1. (1 0 0) NiTeF2 surface (space group P2/c), outermost layer Te, subsurface F: r2SCAN+rVV10 work function Φ 5.22 eV
2. (0 0 1) Sr11Mg2Si10 surface (space group C2/m), outermost layer a half layer of Sr, subsurface Mg: r2SCAN work function Φ 3.03 eV
3. (20-23) SmZnTl surface (space group P63/mmc), outermost layer Zn, subsurface Sm: r2SCAN work function Φ 3.65 eV
4. (0 0 1) Ni3PdSi4 surface (space group P21/m), outermost layer Si, subsurface Ni: r2SCAN work function Φ 4.69 eV
5. (1 0 1) SrMgAu surface (space group Pnma), outermost layer SrAu, subsurface Sr: r2SCAN work function Φ 2.58 eV
6. (0 1 1) MgTi4N5 surface (space group Immm), outermost layer a half layer of Mg, subsurface N: r2SCAN work function Φ 3.65 eV
7. (1 0 1) ordered Sn0.25Ge0.75 surface (space group P-4m2), outermost layer Ge, subsurface Ge and SnGe: r2SCAN work function Φ 4.82 eV
8. (0001) YPd2Ga3 surface (space group P6/mmm), outermost layer 3 Ga, subsurface YPd2: r2SCAN work function Φ 4.94 eV
9. (0 0 1) TiAuGa2 surface (space group P4/mmm), outermost layer TiAu, subsurface 2 Ga: r2SCAN work function Φ 4.32 eV
10. (0 0 1) La5AgZn4 surface (space group P4/mmm), outermost layer Ag, subsurface La: r2SCAN work function Φ 4.05 eV
11. (0 1 0) 9M-BaIrO3 surface, outermost layer a half layer of O, subsurface BaIrO: r2SCAN work function Φ 4.47 eV
12. (0 0 1) V2Ru surface (space group I4/mmm), outermost layer Ru, subsurface V: r2SCAN work function Φ 4.06 eV
13. Hf4AlSi4 (space group C2/m), (001) surface, ending in Al over HfSi: r2SCAN work function Φ 4.45 eV
14. (1 0 0) LaCu2In surface (space group Fm-3m), outermost layer LaIn, subsurface 2 Cu: r2SCAN work function Φ 3.21 eV
15. (0 0 1) CaMg4Au surface (space group Pmma), outermost layer Ca, subsurface 2 Mg: r2SCAN work function Φ 2.98 eV
16. (10-11) Co4ZnSi3 surface (space group R3), outermost layer CoSi, subsurface CoSi and Co: r2SCAN work function Φ 4.61 eV
17. SrPtSi (space group P213), (110) surface, ending in Sr over SrPtSi: r2SCAN work function Φ 2.44 eV
18. (01-12) Pd3Se2 surface (space group R32), outermost layer a half layer of Se, subsurface Pd: r2SCAN work function Φ 5.11 eV
19. Ni2CuSn (space group Fm-3m), (100) surface, ending in CuSn over 2 Ni: r2SCAN work function Φ 4.40 eV
20. (10-10) hexagonal CrSi2 surface, outermost layer 2 Si, subsurface Si: r2SCAN work function Φ 4.60 eV [measured: CrSi2 (P6222): work function = 3.78 eV]
21. (1 1 -1) LuCu2O4 surface (space group C2/c), outermost layer O, subsurface O and 3 Cu: r2SCAN work function Φ 6.53 eV
22. (1 1 1) Gd3ZnO surface (space group Pm-3m), outermost layer O, subsurface Gd3Zn: r2SCAN work function Φ 3.49 eV
23. (1 0 0) Cu2HgSnSe4 surface (space group Pmn21), outermost layer Cu2Se2, subsurface HgSnSe2: r2SCAN+rVV10 work function Φ 5.55 eV
24. (0 1 0) LaMg11Ag surface (space group C2/m), outermost layer a half layer of Mg, subsurface 2 Mg and 2 Mg: r2SCAN work function Φ 3.38 eV